Q: What does PBE give for BaAu2In (Cmcm)?
A: The mean atomic volume is 27.6 Å^3/atom.

Q: What does r²SCAN give for monoclinic PtCuAl (P2/m, No. 10)?
A: The mean atomic volume is 13.5 Å^3/atom.

Task: estimate the r²SCAN result for tetragonal CoMnSe2 (I-42d, No. 122).
Answer: mean atomic volume 22.9 Å^3/atom

Task: estimate the optB86b-vdW result for rhombohedral In3SbSe3 (R3m, No. 160).
Answer: mean atomic volume 28.7 Å^3/atom